crystal, space group, case, method, remark, result
Rb3Zr2I7, C2/c, -, r²SCAN+rVV10, -, B0 16 GPa
Cs2Au, R3m, -, r²SCAN+rVV10, -, energy barrier for interlayer sliding 0.08 meV Å⁻²; interlayer slip barrier (harder-to-shear interface if there are two) 0.08 meV Å⁻²
Zr15Ag2Hg2Sb, R-3c, (10-17) surface, r²SCAN+rVV10, -, specific surface energy 2.08 J m-2
distrontium stannate, Pbam, -, r2SCAN meta-GGA, -, net magnetization 0.00 μB/atom
Na2LiSi3B3, P6_3/mcm, face: (0 0 1), r2SCAN meta-GGA, -, weighted surface energy γ̄ (Wulff shape) 1.05 J m-2; dominant facet family's share of the equilibrium crystal shape (ECS) area 40 %; flatness of the Wulff polyhedron 2.1; elongation of the equilibrium morphology 1; equilibrium crystal shape (ECS) sphericity Ψ 0.85; 5 nm particle formation energy 0.085 eV/atom
NaZnSiO2(BO3), I4, -, r2SCAN meta-GGA, -, volume 13.4 Å3/atom
YCuI4, P4/nbm, vacancy on the iodine sublattice, the study of a defect in HSE06 (with r²SCAN+rVV10's lattice and size correction), -, donor level below the CBM (HSE06) 0.31 eV; defect acceptor charge transition level (CTL) relative to EV from the HSE06 hybrid functional 2.64 eV; distance of the deepest V_I transition level from the closest band edge in HSE06 0.31 eV
Li4ZnGe2Te3S4, C2, -, r²SCAN+rVV10, -, formation energy -0.84 eV/atom
TaW4GeB2, I4/mcm, (100) face, r2SCAN meta-GGA, -, workfunction 4.39 eV
ordered Cs1.5K0.5TeO3, P-3m1, (0001) face, r²SCAN+rVV10, about 0.5 eV more on a face of like energy, semi-local DFT electron affinity (EA) 0.35 eV; depth of the valence band maximum below the vacuum level in semilocal DFT 4.11 eV
ReAu5Bi3Sb9, P-3, (10-10) face, r2SCAN meta-GGA, -, specific surface energy 0.58 J m-2
Hf2(CN2)N2, Immm, interstitial He, r2SCAN meta-GGA, in a cell of 14 atoms, binding energy of a single interstitial He atom -0.06 eV; ΔV_rel(He_i) 0.5 Å³